Simulation summary

| Compound | Space group | System | Theory | Remark | Result |
|---|---|---|---|---|---|
| MgMnCo2 | P4/mmm | -1.5% biaxial strain in the (001) plane | TM | - | magnetic moment 0.9 μB/atom |
| Mg3CdTe4 | Pmm2 | - | DFT-PBEsol | - | transverse speed of sound in a polycrystal 1.678 km/s; elastic Debye temperature 174.2 K |
| HgCdC4N4Se3S | P1 | - | TASK | - | calculated smallest direct gap 3.178 eV |
| Sr2HfZrO6 | Cm | - | DFT-r2SCAN | - | formation energy -3.5 eV/atom |
| TiZrGe2O8 | Immm | - | GW (G0W0@r²SCAN) | - | calculated band gap 3.3 eV |
| V2TaTiGe2 | P4mm | - | DFT-HSE06 | - | lowest optical phonon at the zone centre (negative if imaginary) 95.79 cm⁻¹ |
| Mg3Ba3AsP2H3 | R3 | - | DFT-HSE06 | - | calculated smallest direct gap 2.894 eV |
| NiPt3Mo2 | P-6m2 | - | DFT-r2SCAN | doubtful: the cells may be in different spin or electronic states, so their differences needn't come from the stated change | density of states within about 0.2 eV of the Fermi level 0.977 states/eV per atom |
| Ir2Si | P-62m | lattice parameters set to Pt2Si values | DFT-r2SCAN | without LO-TO splitting | highest zone-center phonon 377 cm-1 |
| AlInO3 | P21/m | - | MACE-MPA-0 (machine-learned potential) | without LO-TO splitting | highest zone-center phonon 746 cm-1 |
| La2Al | P4/mmm | - | MACE-MPA-0 (machine-learned potential) | - | shear modulus (Hill average) 22.67 GPa; Young's modulus (Hill average) 57.45 GPa; elastic constant C11 62.34 GPa; elastic constant C12 23.84 GPa; elastic constant C13 35.58 GPa; elastic constant C33 55.44 GPa |
| Ti2Se | P63/mmc | - | DFT-PBEsol | - | density of states within about 0.2 eV of the Fermi level 0.601 states/eV per atom |